First-principles data

r2SCAN predicts that Al6 Ba1 Co1 (space group P4/mmm, no. 123) has a resistivity times mean free path along worst axis of 27.2 ×10⁻¹⁶ Ω m².